{"formula": "intermetallic Ru2Co3NiAl6", "sg": "No. 47", "case": "neutral v_Al defect (next to 6 Al, 4 Co and 4 Ru), 24-atom supercell, referenced to the pure elements", "xc": "HSE06", "remark": "doubtful: it includes the strain energy of another functional's geometry", "formation energy E_f [eV]": 5.0}